Simulation summary

GGA-PBEsol gives vacancy-ordered double perovskite PdCs2Cl6 (constrained to the Cs2PdBr6 lattice) a nearest-neighbor distance averaged over all atoms of 2.637 Å and a mean first-shell distance at the Cl site of 2.319 Å.
GGA-PBE predicts that tetragonal PbCa2BaO (P4/mmm) (ε_biax = +1% in the (100) plane, all other strains zero) has a nearest-neighbor distance averaged over all atoms of 2.774 Å, a shortest Ca–X distance (X in the first shell) of 2.514 Å and a longest center-to-vertex distance in the Ca coordination polyhedron of 2.539 Å.
GGA-PBEsol gives tetragonal ordered Sc0.25Ga0.25Al0.5N (P-42m) ([001], [100] shear strain component = +0.75%) a nearest-neighbor distance averaged over all atoms of 1.936 Å, a shortest Sc–X distance (X in the first shell) of 2.050 Å and a longest center-to-vertex distance in the Sc coordination polyhedron of 2.054 Å.
GGA-PBE gives Zr2TiVC4 (Pmmm) (+3% uniaxial strain along [100], other dimensions held) a nearest-neighbor distance averaged over all atoms of 2.240 Å, a shortest C–X distance (X in the first shell) of 2.239 Å and a longest center-to-vertex distance in the C coordination polyhedron of 2.323 Å.
GGA-PBEsol predicts that a freestanding sheet of Mo2ZrS6 (constrained to the ZrSn2S6 lattice) has a nearest-neighbor distance averaged over all atoms of 2.462 Å, a distance between the outermost atomic planes of 3.093 Å and a mean Mo-site bond distance (CN = 6) of 2.490 Å.
GGA-PBEsol gives a freestanding sheet of ordered Hf0.5Zr0.5Se2 a nearest-neighbor distance averaged over all atoms of 2.658 Å, a distance between the outermost atomic planes of 3.155 Å, a cell length a of 3.724 Å, a unit-cell parameter b of 6.449 Å and a mean Se-site bond distance (CN = 3) of 2.665 Å.
GGA-PBEsol predicts that orthorhombic In8CdFe (C222) ([010], [100] shear strain component = +5.4%) has a nearest-neighbor distance averaged over all atoms of 2.699 Å, a shortest In–X distance (X in the first shell) of 2.641 Å and a longest center-to-vertex distance in the In coordination polyhedron of 3.559 Å.
r²SCAN gives a sheet of TaTeSe (+2.4% uniaxial strain in its plane, at right angles to a shortest lattice vector, other dimensions held) a nearest-neighbor distance averaged over all atoms of 2.671 Å, a distance between the outermost atomic planes of 3.781 Å, a shortest Ta–X distance (X in the first shell) of 2.600 Å and a longest center-to-vertex distance in the Ta coordination polyhedron of 2.834 Å.
GGA-PBEsol gives a freestanding sheet of ordered SnS0.5Se0.5 a nearest-neighbor distance averaged over all atoms of 2.626 Å, a distance between the outermost atomic planes of 2.760 Å, a cell length a of 4.126 Å, a unit-cell parameter b of 4.224 Å and a mean Sn-site bond distance (CN = 3) of 2.752 Å.
GGA-PBE gives a freestanding sheet of BiBr3 a nearest-neighbor distance averaged over all atoms of 2.906 Å, a distance between the outermost atomic planes of 3.364 Å, a cell length a of 7.387 Å and a mean Br-site bond distance (CN = 2) of 2.906 Å.
PBE+D3(BJ) predicts that HfSTe (R3m) (on the lattice of MoSTe) has a nearest-neighbor distance averaged over all atoms of 2.607 Å and a mean Hf-site bond distance (CN = 6) of 2.679 Å.
GGA-PBE gives rhombohedral ordered Hf0.5Ti0.5O2 (R-3m) (constrained to the HfZrO4 lattice) a nearest-neighbor distance averaged over all atoms of 2.181 Å and a mean Ti-site bond distance (CN = 8) of 2.183 Å.